Simulation summary

crystal & symmetry & case & functional & remark & result & experiment \\
\hline
NiCo₂Fe₂ (100) surface & No. 107 & 4.9 Å thick film & HSE & doubtful: the run may have ended in a false, metastable or unconverged electronic or spin state & density of states N(E) averaged over approximately EF ± 0.2 eV 0.273 states/eV per atom; spin polarization near EF -6.98 %; largest local magnetic moment (spin contribution) 3.287 Bohr magnetons & - \\
CoTi₄Zr (110) surface & No. 123 & 6.3 Å thick film & r²SCAN & doubtful & surface energy γ 1.85 J/m^2 & - \\
neptunium mononitride (001) surface & No. 225 & 19.2 Å thick film & DFT-LDA & doubtful: differences from other cells or methods may come from unequal k-meshes, smearings or other settings & largest local magnetic moment (spin contribution) 2.661 Bohr magnetons & - \\
AlIr₂Mg₂ (010) surface & No. 71 & 11.1 Å thick film & r²SCAN & - & density of states N(E) averaged over approximately EF ± 0.2 eV 0.425 states/eV per atom & - \\
RuCs₄O₄ (100) surface & No. 87 & 4.3 Å thick film & GGA-PBEsol & not the ground state & magnetization M 0.22 μ_B/atom & - \\
Pt3Bi2Se2 & I213 & Pb substituting for Pt, 1 in 12 & TM & doubtful: it includes the strain energy of another functional's geometry & ΔE_sub 1.58 eV & - \\
D019 GaFe₃ (101̄0) surface & - & 4.4 Å thick film & GGA-PBEsol & - & surface energy γ 1.97 J/m^2 & - \\
ZnMg₂BN₃ & No. 194 & neutral vacancy on the B sublattice, supercell size: 42 atoms & HSE & doubtful & calculated widest DOS gap near the Fermi level EF 1.438 eV & - \\
PtNiO₃ & No. 148 & Cl atom occupying an O lattice site, 1-in-24 replacement & r2SCAN0 & not the ground state; doubtful & calculated widest DOS gap near the Fermi level EF 2.844 eV & - \\
NiYP & No. 194 & neutral interstitial C atom, vs. pure elements, 36 atoms/cell & MACE-MPA-0 (machine-learned potential) & - & formation energy 1.77 eV & - \\
Ni2AgCuIn8 & P422 & (110) surface, 13.9 Å film & r²SCAN & - & ⟨dNN⟩ 2.703 Å; film thickness (nucleus to nucleus) 13.76 Å; smallest interatomic separation 2.665 Å & - \\
barium gallate & No. 9 & Al atom occupying a Ga lattice site (site 1 of 2), 1-in-8 replacement & optB88-vdW & doubtful: it includes the strain energy of another functional's geometry & ΔE_sub -3.02 eV & - \\
Y₈BTe₄Se₃ & No. 166 & - & vdW-DF3-opt2 & - & density of states N(E) averaged over approximately EF ± 0.4 eV 0.372 states/eV per atom & - \\
MgCa₃Ba₄Ge₄ & No. 6 & - & HSE & - & average distance from Ca to its 4 nearest neighbors 3.113 Å; average distance from Mg to its 4 nearest neighbors 3.030 Å & - \\
Li₂NaKS₂ & No. 99 & neutral vacancy on the S sublattice (site 2 of 2), vs. pure elements, 24 atoms/cell & r2SCAN+D4 & - & formation energy 5.30 eV & - \\
Y2Pt4Al3Sn & C222 & - & GGA-PBEsol & - & density of states N(E) averaged over approximately EF ± 0.4 eV 0.488 states/eV per atom & - \\
CaAs₂ (010) surface & No. 62 & 9.4 Å thick film & rSCAN & - & calculated bandgap 1.00 eV & - \\
SnAg₂Sc₂S₆ & No. 12 & - & HSEsol & - & calculated bandgap 1.44 eV & - \\
lanthanum aluminum oxide & No. 15 & - & r²SCAN & - & calculated minimum direct energy gap 5.305 eV & LaAlO3 (perovskite, R-3c): band gap = 5.6 eV \\
LaTlSeTe & R3m & (11-20) surface, 11.2 Å film & MVS & - & calculated bandgap 1.46 eV & - \\
Au & C2/m & Pt substituting for Au (site 2 of 2), 1 in 27 & DFT-LDA & doubtful: it includes the strain energy of another functional's geometry & ΔE_sub 0.17 eV & - \\
SnGa₂CaO₆ & No. 148 & - & r²SCAN & doubtful & directionally averaged hole effective mass (harmonic mean) 1.857 m_0 & - \\
Heusler ScPd2In & Fm-3m & (110) surface, 4.6 Å film & HISS & doubtful: it includes the strain energy of another functional's geometry & surface energy γ 1.24 J/m^2 & - \\
La₄CSe₃ & No. 13 & neutral Se on the C site, supercell size: 32 atoms & r²SCAN & - & mean outward displacement of first-shell atoms from the defect site 0.245 Å; largest host-atom relaxation distance 0.313 Å & - \\
IrBaS₂ & No. 63 & - & GGA-PBEsol & - & cell volume per atom 23.8 Å3/atom & - \\
Ni₇IrGeSi₇ & No. 6 & - & MACE-MPA-0 (machine-learned potential) & - & bulk modulus K 162 GPa & - \\
Pd3NiSe6 & R3 & neutral Pd vacancy (site 3 of 3), 30-atom cell & optB88-vdW & - & density of states N(E) averaged over approximately EF ± 0.4 eV 0.569 states/eV per atom & - \\
PdHfSi (010) surface & No. 11 & 7.8 Å thick film & HSE & - & density of states N(E) averaged over approximately EF ± 0.2 eV 0.336 states/eV per atom & - \\
Ga₄Ba₃Si₂ (110) surface & No. 12 & 12.1 Å thick film & HSE & - & E_vac − EF 3.13 eV & - \\
Au₂Nb (001) surface & No. 63 & 7.2 Å thick film & r²SCAN & - & E_vac − EF 4.88 eV & - \\
MnNaCs₂H₆ & No. 164 & neutral vacancy on the Mn sublattice, supercell size: 60 atoms & GGA-PBEsol & - & total magnetization of the cell 13 Bohr magnetons; largest local magnetic moment (spin contribution) 2.401 Bohr magnetons & - \\
Mo2CuAl9 & P312 & neutral C interstitial, 36-atom cell, from the pure elements & r2SCAN+rVV10 & - & formation energy 1.00 eV & - \\